1. intermediate in the aqueous cleavage of the Ge-F bond of Ge(OH)3-F by HF, 3 further explicit waters, etchant at 1 mol/L, associative path; at this point: adduct: ωB97M-V/SMD//B3LYP-D4 Ge-F Wiberg bond order (bond to the leaving group) 0.47, charge of the central Ge in Knizia's intrinsic atomic orbital scheme 1.81 e, partial charge on the leaving fluorine from intrinsic atomic orbital analysis -0.61 e
2. intermediate in the aqueous cleavage of the Ge-F bond of Ge(OH)3-F by HF with H3O⁺, 3 further explicit waters, etchant at 1 mol/L, its parts already together, associative path; at this point: adduct: ωB97M-V/SMD//B3LYP-D4 Ge-F Wiberg bond order (bond to the leaving group) 0.51, charge of the central Ge in Knizia's intrinsic atomic orbital scheme 1.82 e, partial charge on the leaving fluorine from intrinsic atomic orbital analysis -0.64 e